Calculated properties

orthorhombic CsMgH3 was studied in r2SCAN, where its total magnetic moment per atom equals 0.0 Bohr magnetons per atom.
Within r2SCAN, orthorhombic CaRu2Ga3 in Cmcm is found to have a total magnetic moment per atom of 0.0 Bohr magnetons per atom.
Within r2SCAN, BaMg2Sb2 in P-3m1 is found to have a total magnetic moment per atom of 0.0 Bohr magnetons per atom.
Within r2SCAN, tetragonal NiRh in P4/mmm is found to have a total magnetic moment per atom of 0.9 Bohr magnetons per atom.
Within r2SCAN, NaAgS5 in P2/c is found to have a total magnetic moment per atom of 0.0 Bohr magnetons per atom.
Within r2SCAN, tetragonal Pd5Au2Sn in I4/mmm is found to have a total magnetic moment per atom of 0.0 Bohr magnetons per atom.
Within PBEsol, D022-MgAl3 in I4/mmm is found to have a total magnetic moment per atom of 0.0 Bohr magnetons per atom.
Within r²SCAN+rVV10, tetragonal AgCd2GaSe4 in I-42m is found to have a total magnetic moment per atom of 0.0 Bohr magnetons per atom.
Within r2SCAN, Cu2InSe2S in Cmc21 is found to have a total magnetic moment per atom of 0.0 Bohr magnetons per atom.
Within r2SCAN, NiAs-type CrSb in P63/mmc is found to have a total magnetic moment per atom of 0.0 Bohr magnetons per atom.
Within r2SCAN, rhombohedral SnP2Se6 in R3 is found to have a total magnetic moment per atom of 0.0 Bohr magnetons per atom.
monoclinic Bi3O5 in C2/m was studied in r²SCAN+rVV10, where its total magnetic moment per atom equals 0.0 Bohr magnetons per atom.
Within r²SCAN+rVV10, rhombohedral HgCdTe2 in R3m is found to have a total magnetic moment per atom of 0.0 Bohr magnetons per atom.
rhombohedral TlNiP3O9 in R3 was studied in r²SCAN+U (remark: the magnetic order is undecided), where its total magnetic moment per atom equals 0.1 Bohr magnetons per atom.
Within r2SCAN, CdCr2SeS3 in Imm2 is found to have a total magnetic moment per atom of 0.9 Bohr magnetons per atom.
Mg2Fe3Ga in P63/mmc was studied in r2SCAN, where its total magnetic moment per atom equals 0.0 Bohr magnetons per atom.
Within r²SCAN+rVV10, triclinic CsSnS3 in P-1 is found to have a total magnetic moment per atom of 0.0 Bohr magnetons per atom.
Within r2SCAN, Mn3PtN antiperovskite is found to have a total magnetic moment per atom of 0.0 Bohr magnetons per atom.
Within r2SCAN, TiIrZn in Pnma is found to have a total magnetic moment per atom of 0.0 Bohr magnetons per atom.
Within r2SCAN, cubic Co3InC in Pm-3m is found to have a total magnetic moment per atom of 0.6 Bohr magnetons per atom.
triclinic C6H3N2SBr in P-1 was studied in r²SCAN+rVV10, where its total magnetic moment per atom equals 0.0 Bohr magnetons per atom.
Within r2SCAN, Ca8As5Br in I-4 is found to have a total magnetic moment per atom of 0.0 Bohr magnetons per atom.
Within r2SCAN, cubic YPb3 in Pm-3m is found to have a total magnetic moment per atom of 0.0 Bohr magnetons per atom.
tetragonal MgMo2O4 in I-4m2 was studied in r2SCAN, where its total magnetic moment per atom equals 0.0 Bohr magnetons per atom.
monoclinic ZrNb2C2 in C2/c was studied in PBEsol, where its total magnetic moment per atom equals 0.0 Bohr magnetons per atom.
zinc aluminate spinel in Fd-3m was studied in r2SCAN, where its total magnetic moment per atom equals 0.0 Bohr magnetons per atom.
Within r²SCAN+U+rVV10, Cu3MgV4O14 in P1 (remark: the magnetic order is undecided) is found to have a total magnetic moment per atom of 0.0 Bohr magnetons per atom.
rhombohedral Dy2Fe12Al5 in R3m was studied in r2SCAN (remark: 4f moments left out), where its total magnetic moment per atom equals 1.5 Bohr magnetons per atom.
Within r2SCAN, orthorhombic LaZrTa3O11 in C2221 is found to have a total magnetic moment per atom of 0.0 Bohr magnetons per atom.
Within r2SCAN, orthorhombic CaSc4O6 in Cmcm is found to have a total magnetic moment per atom of 0.0 Bohr magnetons per atom.
Within r²SCAN+rVV10, monoclinic TeCl in C2/m is found to have a total magnetic moment per atom of 0.0 Bohr magnetons per atom.
trigonal Mg3ZrCu8 in P3m1 was studied in r2SCAN, where its total magnetic moment per atom equals 0.0 Bohr magnetons per atom.